{"compound": "rutile SnO2", "space_group": "P42/mnm", "system": "Al on Sn's site, charge +1, spin 1, about C1 symmetry, nucleus: Sn with 6 O at 2.06 to 2.11 Å, 3.64 Å from the atom with the most spin, mean of 2 alike", "method": "DD-PBE0 on HSE06 geometries", "remark": "the isotropic part lacks core polarization", "¹¹⁹Sn isotropic hyperfine parameter [MHz]": 12.5, "A_dip(¹¹⁹Sn) (A∥ = A_iso + 2A_dip) [MHz]": 0.30}
{"compound": "Si", "system": "carbon–tin complex (C_i–Sn_Si), charge +1, spin 1/2, about Cs symmetry, nucleus: Sn with 4 Si at 2.55 to 2.70 Å, part of the defect, 3.88 Å from the atom with the most spin", "method": "r2SCAN on HSE06 geometries", "remark": "sensitive to the k-mesh; the isotropic part lacks core polarization", "¹¹⁹Sn isotropic hyperfine parameter [MHz]": 14.4, "A_dip(¹¹⁹Sn) (A∥ = A_iso + 2A_dip) [MHz]": -1.39}